Calculated properties

ZnSiAsP [I2_12_12_1, no. 24], substitutional C impurity at the As site (C_As), at the chemical potential limit most favorable to the defect by r²SCAN with HSE06 band edges => defect formation energy ΔHD,q (q = 0, EF = EV) 2.46 eV, defect formation energy ΔHD,q (q = -1, EF = EV) 2.50 eV
KSi2P3 [C2/c], Ba on K's site, site 8f at 0.17 0.44 0.43, in the growth that favours it most by r²SCAN with HSE06 band edges (remark: further charges may be stable) => defect formation energy ΔHD,q (q = +1, EF = EV) -1.27 eV, defect formation energy ΔHD,q (q = 0, EF = EV) 0.37 eV